DFT results

Compound & Space group & System & Functional & Remark & Result \\
\hline
GaSrGe & P63/mmc & r2SCAN-relaxed structure & HSE06 + Boltzmann transport with a constant relaxation time & the same calculation in r2SCAN missed its lab check on Hall coefficients for a constant mean free path; the mean Hall coefficient's sign depends on the scattering that is assumed & ordinary weak-field Hall coefficient at 295 K (negative if electron-like) (field along a) -4.33 ×10⁻¹⁰ m³/C; ordinary weak-field Hall coefficient at 295 K (negative if electron-like) (field along c) -2.31 ×10⁻¹⁰ m³/C; ordinary weak-field Hall coefficient at 295 K (negative if electron-like) (averaged over directions) -3.66 ×10⁻¹⁰ m³/C \\
iridium ditelluride & P-3m1 & r2SCAN-relaxed structure & HSE06 + Boltzmann transport with a constant relaxation time & the same calculation in r2SCAN missed its lab check on Hall coefficients for a constant mean free path; without dispersion, so weakly bound layers or chains may lie too far apart; the mean Hall coefficient's sign depends on the scattering that is assumed & ordinary weak-field Hall coefficient at 295 K (negative if electron-like) (field along a) -0.071 ×10⁻¹⁰ m³/C; ordinary weak-field Hall coefficient at 295 K (negative if electron-like) (field along c) 0.906 ×10⁻¹⁰ m³/C; ordinary weak-field Hall coefficient at 295 K (negative if electron-like) (averaged over directions) 0.255 ×10⁻¹⁰ m³/C \\
NbPSe & Immm & r2SCAN structure, axes a < b < c & PBEsol + Boltzmann transport with a constant relaxation time & the same calculation in r2SCAN missed its lab check on Hall coefficients for a constant mean free path; a component's sign depends on the scattering that is assumed; so anisotropic that a polycrystal's value can lie far from the mean & ordinary weak-field Hall coefficient at 295 K (negative if electron-like) (field along a) 1.78 ×10⁻¹⁰ m³/C; ordinary weak-field Hall coefficient at 295 K (negative if electron-like) (field along b) -1.49 ×10⁻¹⁰ m³/C; ordinary weak-field Hall coefficient at 295 K (negative if electron-like) (field along c) -1.99 ×10⁻¹⁰ m³/C; ordinary weak-field Hall coefficient at 295 K (negative if electron-like) (averaged over directions) -0.565 ×10⁻¹⁰ m³/C \\
rock-salt tin antimonide & Fm-3m & - & r2SCAN + Boltzmann transport with electron-phonon scattering & this method missed its lab check on Hall coefficients for a constant mean free path; without dispersion, so weakly bound layers or chains may lie too far apart; the phonons aren't converged & ordinary weak-field Hall coefficient at 295 K (negative if electron-like) -1.73 ×10⁻¹⁰ m³/C; phonon-limited Hall mobility at 295 K 16 cm²/(V s) \\
SrPdCd2 & Cmcm & r2SCAN structure, axes a < c < b & PBEsol + Boltzmann transport with a constant relaxation time & the same calculation in r2SCAN missed its lab check on Hall coefficients for a constant mean free path; the mean Hall coefficient's sign depends on the scattering that is assumed; so anisotropic that a polycrystal's value can lie far from the mean & ordinary weak-field Hall coefficient at 295 K (negative if electron-like) (field along a) -1.35 ×10⁻¹⁰ m³/C; ordinary weak-field Hall coefficient at 295 K (negative if electron-like) (field along b) 1.33 ×10⁻¹⁰ m³/C; ordinary weak-field Hall coefficient at 295 K (negative if electron-like) (field along c) 1.32 ×10⁻¹⁰ m³/C; ordinary weak-field Hall coefficient at 295 K (negative if electron-like) (averaged over directions) 0.435 ×10⁻¹⁰ m³/C \\
Ni2CaP2 & I4/mmm & r2SCAN-relaxed structure & PBEsol + Boltzmann transport with a constant relaxation time & the same calculation in r2SCAN missed its lab check on Hall coefficients for a constant mean free path & ordinary weak-field Hall coefficient at 295 K (negative if electron-like) (field along a) -0.464 ×10⁻¹⁰ m³/C; ordinary weak-field Hall coefficient at 295 K (negative if electron-like) (field along c) 0.408 ×10⁻¹⁰ m³/C; ordinary weak-field Hall coefficient at 295 K (negative if electron-like) (averaged over directions) -0.173 ×10⁻¹⁰ m³/C \\
In3Sr & P63/mmc & r2SCAN-relaxed structure & PBEsol + Boltzmann transport with a constant mean free path & the same calculation in r2SCAN missed its lab check & ordinary weak-field Hall coefficient at 295 K (negative if electron-like) (field along a) 1.48 ×10⁻¹⁰ m³/C; ordinary weak-field Hall coefficient at 295 K (negative if electron-like) (field along c) 7.80 ×10⁻¹⁰ m³/C; ordinary weak-field Hall coefficient at 295 K (negative if electron-like) (averaged over directions) 3.59 ×10⁻¹⁰ m³/C \\
Li2BaMg2Si2 & R-3m & r2SCAN structure & r2SCAN with spin–orbit coupling + Boltzmann transport with a constant relaxation time & the same calculation in r2SCAN missed its lab check on Hall coefficients for a constant mean free path; its Fermi surface is small, so slight doping could change this greatly; it has a gap, or nearly one, in some functional, so may be no metal & ordinary weak-field Hall coefficient at 295 K (negative if electron-like) (field along a) -147 ×10⁻¹⁰ m³/C; ordinary weak-field Hall coefficient at 295 K (negative if electron-like) (field along c) 81.9 ×10⁻¹⁰ m³/C; ordinary weak-field Hall coefficient at 295 K (negative if electron-like) (averaged over directions) -71.0 ×10⁻¹⁰ m³/C \\
CdPd5P & P4/mmm & r2SCAN-relaxed structure & PBEsol + Boltzmann transport with a constant relaxation time & the same calculation in r2SCAN missed its lab check on Hall coefficients for a constant mean free path; the mean Hall coefficient's sign depends on the scattering that is assumed & ordinary weak-field Hall coefficient at 295 K (negative if electron-like) (field along a) 0.535 ×10⁻¹⁰ m³/C; ordinary weak-field Hall coefficient at 295 K (negative if electron-like) (field along c) -2.53 ×10⁻¹⁰ m³/C; ordinary weak-field Hall coefficient at 295 K (negative if electron-like) (averaged over directions) -0.488 ×10⁻¹⁰ m³/C \\
Zr5InPb3 & P63/mcm & r2SCAN structure & LAK + Boltzmann transport with a constant relaxation time & the same calculation in r2SCAN missed its lab check on Hall coefficients for a constant mean free path; so anisotropic that a polycrystal's value can lie far from the mean & ordinary weak-field Hall coefficient at 295 K (negative if electron-like) (field along a) -2.18 ×10⁻¹⁰ m³/C; ordinary weak-field Hall coefficient at 295 K (negative if electron-like) (field along c) -4.21 ×10⁻¹⁰ m³/C; ordinary weak-field Hall coefficient at 295 K (negative if electron-like) (averaged over directions) -2.86 ×10⁻¹⁰ m³/C \\
Rh6CaAs4 & P-6m2 & r2SCAN-relaxed structure & r2SCAN + Boltzmann transport with a constant relaxation time & this method missed its lab check on Hall coefficients for a constant mean free path & ordinary weak-field Hall coefficient at 295 K (negative if electron-like) (field along a) -2.11 ×10⁻¹⁰ m³/C; ordinary weak-field Hall coefficient at 295 K (negative if electron-like) (field along c) 1.11 ×10⁻¹⁰ m³/C; ordinary weak-field Hall coefficient at 295 K (negative if electron-like) (averaged over directions) -1.04 ×10⁻¹⁰ m³/C \\
beta′-CdAg & - & r2SCAN-relaxed structure & PBEsol + Boltzmann transport with a constant mean free path & the same calculation in r2SCAN missed its lab check; the lattice has imaginary phonons at 295 K in one or more functionals; the mean Hall coefficient's sign depends on the scattering that is assumed & ordinary weak-field Hall coefficient at 295 K (negative if electron-like) 0.514 ×10⁻¹⁰ m³/C \\
L12 Ir3Sc & Pm-3m & r2SCAN-relaxed structure & r2SCAN with spin–orbit coupling + Boltzmann transport with a constant mean free path & the same calculation in r2SCAN missed its lab check & ordinary weak-field Hall coefficient at 295 K (negative if electron-like) 0.538 ×10⁻¹⁰ m³/C \\
Hg2K & Imma & structure optimized with r2SCAN, axes chosen so that c > b > a & PBEsol + Boltzmann transport with a constant relaxation time & the same calculation in r2SCAN missed its lab check on Hall coefficients for a constant mean free path & ordinary weak-field Hall coefficient at 295 K (negative if electron-like) (field along a) -3.96 ×10⁻¹⁰ m³/C; ordinary weak-field Hall coefficient at 295 K (negative if electron-like) (field along b) -1.66 ×10⁻¹⁰ m³/C; ordinary weak-field Hall coefficient at 295 K (negative if electron-like) (field along c) -2.18 ×10⁻¹⁰ m³/C; ordinary weak-field Hall coefficient at 295 K (negative if electron-like) (averaged over directions) -2.60 ×10⁻¹⁰ m³/C \\
SnNi2Hf2 & P4/mbm & r2SCAN-relaxed structure & PBEsol + Boltzmann transport with a constant relaxation time & the same calculation in r2SCAN missed its lab check on Hall coefficients for a constant mean free path; so anisotropic that a polycrystal's value can lie far from the mean & ordinary weak-field Hall coefficient at 295 K (negative if electron-like) (field along a) 1.25 ×10⁻¹⁰ m³/C; ordinary weak-field Hall coefficient at 295 K (negative if electron-like) (field along c) 1.83 ×10⁻¹⁰ m³/C; ordinary weak-field Hall coefficient at 295 K (negative if electron-like) (averaged over directions) 1.44 ×10⁻¹⁰ m³/C \\
LiGe & I41/a & r2SCAN-relaxed structure & r2SCAN + Boltzmann transport with a constant mean free path & this method missed its lab check; its Fermi surface is small, so slight doping could change this greatly; a component's sign depends on the scattering that is assumed; the bands' parts of the mean Hall coefficient nearly cancel, so unequal scattering could change even its sign & ordinary weak-field Hall coefficient at 295 K (negative if electron-like) (field along a) -48.2 ×10⁻¹⁰ m³/C; ordinary weak-field Hall coefficient at 295 K (negative if electron-like) (field along c) -49.8 ×10⁻¹⁰ m³/C; ordinary weak-field Hall coefficient at 295 K (negative if electron-like) (averaged over directions) -48.7 ×10⁻¹⁰ m³/C \\
LuOs2 & P63/mmc & r2SCAN structure & LAK + Boltzmann transport with a constant relaxation time & the same calculation in r2SCAN missed its lab check on Hall coefficients for a constant mean free path; a component's sign depends on the scattering that is assumed; so anisotropic that a polycrystal's value can lie far from the mean & ordinary weak-field Hall coefficient at 295 K (negative if electron-like) (field along a) 0.834 ×10⁻¹⁰ m³/C; ordinary weak-field Hall coefficient at 295 K (negative if electron-like) (field along c) 0.592 ×10⁻¹⁰ m³/C; ordinary weak-field Hall coefficient at 295 K (negative if electron-like) (averaged over directions) 0.753 ×10⁻¹⁰ m³/C \\
IrTaSi & Pnma & r2SCAN-optimized geometry with lattice parameters b < a < c & HSE06 + Boltzmann transport with a constant relaxation time & the same calculation in r2SCAN missed its lab check on Hall coefficients for a constant mean free path; a component's sign depends on the scattering that is assumed & ordinary weak-field Hall coefficient at 295 K (negative if electron-like) (field along a) -8.02 ×10⁻¹⁰ m³/C; ordinary weak-field Hall coefficient at 295 K (negative if electron-like) (field along b) -1.60 ×10⁻¹⁰ m³/C; ordinary weak-field Hall coefficient at 295 K (negative if electron-like) (field along c) -21.8 ×10⁻¹⁰ m³/C; ordinary weak-field Hall coefficient at 295 K (negative if electron-like) (averaged over directions) -10.5 ×10⁻¹⁰ m³/C \\
Ti3B4 & Immm & lattice parameters a < b < c & r2SCAN + Boltzmann transport with electron-phonon scattering & this method missed its lab check on Hall coefficients for a constant mean free path; so anisotropic that a polycrystal's value can lie far from the mean; may not be converged & ordinary weak-field Hall coefficient at 295 K (negative if electron-like) (field along a) 1.54 ×10⁻¹⁰ m³/C; ordinary weak-field Hall coefficient at 295 K (negative if electron-like) (field along b) 0.333 ×10⁻¹⁰ m³/C; ordinary weak-field Hall coefficient at 295 K (negative if electron-like) (field along c) -0.049 ×10⁻¹⁰ m³/C; ordinary weak-field Hall coefficient at 295 K (negative if electron-like) (averaged over directions) 0.609 ×10⁻¹⁰ m³/C; phonon-limited Hall mobility at 295 K (from the means over directions) 4.8 cm²/(V s) \\
B2 CdSc & - & r2SCAN-relaxed structure & r2SCAN + Boltzmann transport with a constant mean free path & this method missed its lab check & ordinary weak-field Hall coefficient at 295 K (negative if electron-like) 1.40 ×10⁻¹⁰ m³/C \\
ReY2C2 & Pnma & r2SCAN-optimized geometry with lattice parameters b < a < c & LAK + Boltzmann transport with a constant relaxation time & the same calculation in r2SCAN missed its lab check on Hall coefficients for a constant mean free path; the mean Hall coefficient's sign depends on the scattering that is assumed & ordinary weak-field Hall coefficient at 295 K (negative if electron-like) (field along a) -7.91 ×10⁻¹⁰ m³/C; ordinary weak-field Hall coefficient at 295 K (negative if electron-like) (field along b) 10.8 ×10⁻¹⁰ m³/C; ordinary weak-field Hall coefficient at 295 K (negative if electron-like) (field along c) -9.52 ×10⁻¹⁰ m³/C; ordinary weak-field Hall coefficient at 295 K (negative if electron-like) (averaged over directions) -2.20 ×10⁻¹⁰ m³/C \\
Ni4ZrP2 & P42/mnm & r2SCAN-relaxed structure & HSE06 + Boltzmann transport with a constant mean free path & the same calculation in r2SCAN missed its lab check & ordinary weak-field Hall coefficient at 295 K (negative if electron-like) (field along a) 0.884 ×10⁻¹⁰ m³/C; ordinary weak-field Hall coefficient at 295 K (negative if electron-like) (field along c) 2.34 ×10⁻¹⁰ m³/C; ordinary weak-field Hall coefficient at 295 K (negative if electron-like) (averaged over directions) 1.37 ×10⁻¹⁰ m³/C \\
Hg2Pt & P4/mmm & r2SCAN-relaxed structure & r2SCAN + Boltzmann transport with a constant mean free path & this method missed its lab check; the lattice has imaginary phonons at 295 K in one or more functionals; the mean Hall coefficient's sign depends on the scattering that is assumed; the bands' parts of the mean Hall coefficient nearly cancel, so unequal scattering could change even its sign & ordinary weak-field Hall coefficient at 295 K (negative if electron-like) (field along a) 0.623 ×10⁻¹⁰ m³/C; ordinary weak-field Hall coefficient at 295 K (negative if electron-like) (field along c) 0.551 ×10⁻¹⁰ m³/C; ordinary weak-field Hall coefficient at 295 K (negative if electron-like) (averaged over directions) 0.599 ×10⁻¹⁰ m³/C \\
V-phase AlSc2Si2 & - & r2SCAN-relaxed structure & r2SCAN + Boltzmann transport with a constant relaxation time & this method missed its lab check on Hall coefficients for a constant mean free path & ordinary weak-field Hall coefficient at 295 K (negative if electron-like) (field along a) 4.67 ×10⁻¹⁰ m³/C; ordinary weak-field Hall coefficient at 295 K (negative if electron-like) (field along c) -4.22 ×10⁻¹⁰ m³/C; ordinary weak-field Hall coefficient at 295 K (negative if electron-like) (averaged over directions) 1.70 ×10⁻¹⁰ m³/C \\